First-principles data

[ωB97X-D3(BJ)] gaseous Zr(OMe)3(OSiMe3)⁺, doublet, cation of: trimethoxo(trimethylsiloxo)zirconium: Hirshfeld spin population of the OSiMe3 ligand = 0.99